- w-Al0.67Sc0.33N:Gd with Gd at 16.7% of cation sites, zero external stress, random alloy modelled by one Al24Sc16Gd8N48 SQS: r²SCAN (remark: the same calculation in r2SCAN+rVV10 missed its lab check) optical dielectric constant normal to the c-axis 5.50, ion-clamped dielectric constant parallel to c 5.67
- wurtzite AlN with Mg on 16.7% of the cation sites and Ta on 8.33% of the cation sites, (0001) film at -3% biaxial strain, one quasi-random Al36Mg8Ta4N48 cell: r²SCAN (remark: the same calculation in r2SCAN+rVV10 missed its lab check) optical dielectric constant normal to the c-axis 4.52, ion-clamped dielectric constant parallel to c 4.79